We ran r2SCAN+SOC on a neutral Ti-on-Hf antisite defect (TiHf) (site 1 of 3) in Hf5TiN6 in P-6m2 (48-atom cell, μi = μi(pure element)) (remark: doubtful: it includes the strain energy of another functional's geometry) and found that its formation enthalpy is 0.24 eV.

When a neutral Sb-on-Ge antisite defect (SbGe) in Sr5Ge2Sb in Fmmm (32-atom cell, μi = μi(pure element)) is calculated with r2SCAN, the formation enthalpy is -0.72 eV.

We ran r2SCAN on a neutral Ir-on-Au antisite in ScIrAu2 in P4/mmm (32-atom cell, from the pure elements) and found that its formation enthalpy is -0.09 eV.

We ran mBEEF on a neutral Mo vacancy defect (VMo) in NbMoN in P4/nmm (24-atom cell, μi = μi(pure element)) (remark: doubtful: it includes the strain energy of another functional's geometry) and found that its formation enthalpy is 3.53 eV.